DFT results

Within r²SCAN, Cd1 Na4 O3 [P-1] is found to have a volume of 14.9 Å3/atom.
Within r2SCAN+U+rVV10, PdCrF6 [P-1] is found to have a magnetization M of 0.00 μB/atom.
Within r²SCAN, GaNbO4 [C2/m] is found to have a r2SCAN high-frequency relative permittivity of 4.21.
Within r²SCAN, LuAcWO6 [P-6c2] is found to have a volume of 15.2 Å3/atom.